DFT results

HgK4P2(11-20) surface in R-3m, slab thickness = 5.6 Å / HSE06@PBE / ionization energy: 2.48 eV
NiCo4Fe2(100) surface in C2/m, slab thickness = 9.9 Å / PBEsol / net moment: 1.79 μB/atom
Ga5AlAs6 in P3m1 / HSE06@PBE / theoretical widest gap near the Fermi level: 1.336 eV / theoretical gap between filled and empty levels: 1.336 eV
Ga4TeSeS2 in R3m, neutral antisite S on the Se sublattice (SSe), 32-site supercell, all Δμ = 0 relative to the elemental phases / LDA / defect formation energy: -0.36 eV
Ge2InSbSe5 in P3m1, neutral Ge interstitial, 36-atom cell, from the pure elements / rev-vdW-DF2 / defect formation energy: 0.77 eV
Al2CuCo(100) surface in Pmn2_1, slab thickness = 8.3 Å / PET-OMat-S (machine-learned potential) / surface energy: 1.36 J/m2
LaRuSi3 in I4mm, (100) surface, 6.4 Å film / rev-vdW-DF2 / density of states within about 0.2 eV of the Fermi level: 0.499 states/eV per atom
Cu3Ni2(001) surface in C2/m, slab thickness = 12.0 Å / PBEsol (remark: doubtful) / density of states within about 0.2 eV of the Fermi level: 0.937 states/eV per atom
HfTiCN(110) surface in P4/mmm, slab thickness = 4.5 Å / PBE (remark: doubtful: it includes the strain energy of another functional's geometry) / surface energy: 1.45 J/m2
Mg6SeTe5 in Cm / MACE-MPA-0+D3(BJ) (machine-learned potential) / bulk modulus: 42 GPa
Nb3Mo4 in C2/m, (110) surface, 4.4 Å film / PBE / density of states within about 0.2 eV of the Fermi level: 1.213 states/eV per atom
ScInO3(11-20) surface in R3c, slab thickness = 8.2 Å / LDA (remark: doubtful: it includes the strain energy of another functional's geometry) / surface energy: 1.64 J/m2
L12 Ag3Mg(111) surface, slab thickness = 4.7 Å / r²SCAN / surface energy: 0.87 J/m2
Pb, (0001) film, with a thickness of about 15 Å / PBE / lattice constant a: 3.506 Å / mean distance to the nearest neighbour: 3.480 Å / height between the outermost atoms: 11.70 Å
ordered Sn0.375Ge0.625 in Amm2, neutral vacancy on the Ge sublattice (VGe) (site 3 of 4), 32-atom supercell / PBEsol / density of states within about 0.4 eV of the Fermi level: 0.278 states/eV per atom
W2Ta2CN3 in P3m1 / MACE-MPA-0 (machine-learned potential) / energy of formation: -0.51 eV/atom
GaB3Sb2P2 in Cmm2 / PBEsol / volume: 16.6 Å³/atom
BiSb3Se2Te4 in Cm, sheet, 2 layers / HSE06 / theoretical band gap: 0.65 eV
NbTi2N3 in I4/mmm, neutral vacancy on the N sublattice (VN) (next to 4 Nb and 2 Ti), 30-atom supercell / PBE / density of states within about 0.4 eV of the Fermi level: 0.457 states/eV per atom
TiS2 in I4_1/amd, neutral interstitial S (S_{i}), S-rich environment, 24 atoms per supercell / PET-OMat-S+D3(BJ) (machine-learned potential) / defect formation energy: 1.20 eV
2H-AlCuO2 in P6_3/mmc, neutral antisite Cu on the Al sublattice (CuAl), 32-atom supercell / HSE06 (remark: doubtful) / net spin moment of the cell: 2 μB
MnS2(001) surface in Pa-3, slab thickness = 5.4 Å / PBE (remark: doubtful: it includes the strain energy of another functional's geometry) / surface energy: 0.53 J/m2
Ni2Pd(001) surface in C2/c, slab thickness = 4.2 Å / PBEsol / surface energy: 1.92 J/m2
CsCl-type OsTi, Au dopant on an Os site (AuOs), 1 out of 16 / PBE (remark: doubtful: it includes the strain energy of another functional's geometry) / substitution energy: 1.62 eV